Simulation summary

Q: What does r²SCAN+U give for LaCoO₂ in R3̄m?
A: The D_calc is 5.22 g/cm^3 and the E_hull (compound itself excluded from the hull) is 170 meV per atom.

Task: estimate the DFT-r2SCAN result for BaCoAl₄Si₂ in P4/mmm.
Answer: theoretical band gap E_g 0.0 eV

Task: estimate the DFT-HSE06 result for La2SeS2 in Pnma.
Answer: theoretical band gap E_g 1.4 eV

Task: estimate the DFT-r2SCAN result for LaTi₂O₄ in Cmcm.
Answer: volume per atom 12 Å³/atom